Computed values

When Pb2BiTaO6 (space group R-3) (+2% strain applied along the [11-20] axis) is calculated with mBJ, the CBM effective mass is 0.71 m₀. We ran DFT (PBE) on GeSiO4 (space group Pc) (+1% uniaxial strain along [010]) and found that its CBM effective mass is 0.63 m₀. We ran r²SCAN+rVV10 on Ba3Ti2SnO9 (space group Cmmm) and found that its CBM effective mass is 2.17 m₀. We ran DFT (PBE) on Ga4PAs3 (space group Amm2) and found that its CBM effective mass is 0.03 m₀. Experiment gives GaP0.25As0.75 (alloy, F-43m) an electron mass of 0.15 m_e (5.7e+18 carriers per cm³, 300 K, n-type, reflectivity and Faraday rotation).